First-principles data

Compound & Space group & Theory & Excess enthalpy over a mechanical mixture of R3m PbSnSe2 and R3m PbSnS2 [meV atom⁻¹] \\
\hline
Pb3Sn3Se4S2 & P1 & LDA & 6.635 \\